Calculated properties

| Compound | Space group | System | Functional | Remark | Surface energy [J/m2] |
|---|---|---|---|---|---|
| Pb4TiO6 | Cc | (110) surface | r2SCAN | - | 0.32 |
| Ca$_{3}$La$_{2}$Te$_{2}$O$_{12}$(010) | P2$_{1}$/c | - | r2SCAN | - | 1.09 |
| Y$_{5}$ZrN$_{6}$(10-18) | P6$_{3}$/mmc | - | r2SCAN | - | 1.80 |
| NbPtAl(11-20) | P6$_{3}$/mmc | - | r2SCAN | - | 1.83 |
| Ag$_{4}$Au$_{9}$(111) | Fm-3m | - | r2SCAN | - | 0.87 |
| Heusler Co$_{2}$FeGe(211) | - | - | r2SCAN | - | 2.26 |
| P4O6 | P21/m | (100) surface | r²SCAN+rVV10 | - | 0.10 |
| BeAl$_{2}$C$_{2}$(100) | P-4m2 | - | r2SCAN | may be polar | 2.31 |